Computed values

1. initially bare cubic TaN(100) with 5.2 N per nm² removed and 2 O put in place of each, lateral cell area of 0.77 nm²: r2SCAN+rVV10 (remark: a rebuilt layer, which a real surface needn't reach; from a provisional projection; the slab may be too thin; the starting surface has a lower form) mean O-Ta ICOHP (added O bonded to 2 Ta) -6.86 eV, mean O-Ta bond order ICOBI (added O bonded to 2 Ta) 0.88